Simulation summary

La3Rh2C2N3 (space group I4/mmm), neutral La vacancy (13-fold site), 50-atom cell
functional: optPBE-vdW
average DOS within approximately ±0.4 eV of the Fermi level: 0.277 states/eV per atom

LaAuSi (space group P-6m2), Y substituting for La, 1 in 8
functional: DFT-r2SCAN
average DOS within approximately ±0.4 eV of the Fermi level: 0.561 states/eV per atom

Pt2PdAl intermetallic (space group Fmmm), neutral Pt vacancy (12-fold site), 32-atom cell
functional: DFT-PBEsol
average DOS within approximately ±0.4 eV of the Fermi level: 0.586 states/eV per atom

Ti2WCuAl8 (space group Amm2), Si substituting for Al (next to 6 Al, 2 Cu, 2 Ti and 2 W), 1 in 24
functional: r2SCAN+SOC
average DOS within approximately ±0.4 eV of the Fermi level: 0.422 states/eV per atom

phi-AgIn2 (space group I4/mcm), Y substituting for In, 1 in 16
functional: DFT-HSE06
average DOS within approximately ±0.4 eV of the Fermi level: 0.338 states/eV per atom

SrRu2SiP (space group I4mm)
functional: DFT-HSE06
average DOS within approximately ±0.4 eV of the Fermi level: 0.351 states/eV per atom

NbSnS2Se2 (space group P-3m1), substitutional vanadium on the Sn site, 1 in 4
functional: r2SCAN-L
average DOS within approximately ±0.4 eV of the Fermi level: 0.420 states/eV per atom
largest local spin magnetic moment μ_spin: 1.504 μ_B

manganese indium tin oxide (MnIn2SnO6) (space group R-3), neutral F interstitial, 30-atom cell
functional: DFT-HSE06
remark: not the ground state
average DOS within approximately ±0.4 eV of the Fermi level: 0.001 states/eV per atom
net spin magnetic moment per cell: 14 μ_B
largest local spin magnetic moment μ_spin: 4.418 μ_B